When NiPtSi2 (space group Pmn2_1, orthorhombic) is calculated with PBEsol, the V/N is 13 Å3/atom.